With r²SCAN on HSE06 geometries, we obtain for the silicon-lanthanum pair (Si_Zr–La_Zr) in monoclinic zirconium(IV) oxide (P2₁/c) (charge 0, spin 1/2, about C1 symmetry, nucleus: Zr with 7 O at 2.06 to 2.28 Å, 2.19 Å from the atom with the most spin) (remark: a lower, rearranged state exists; the isotropic part lacks core polarization; in a test radical the isotropic part was over 25% off the all-electron value) a Zr-91 spin-dipolar hyperfine constant A_dip (A∥ = A_iso + 2A_dip) of -1.48 MHz.
With hybrid DFT (HSE06), we obtain for the aluminum-aluminum pair (Al_Zr–Al_Zr) in HfZrO₄ (hafnium zirconate) (Pc) (polar orthorhombic phase, Hf and Zr in alternate (001) planes, charge -1, spin 1/2, about C1 symmetry, nucleus: Zr with 7 O at 2.04 to 2.32 Å, 3.55 Å from the atom with the most spin) (remark: this charge is never the stable one; the isotropic part lacks core polarization) a Zr-91 spin-dipolar hyperfine constant A_dip (A∥ = A_iso + 2A_dip) of -0.50 MHz.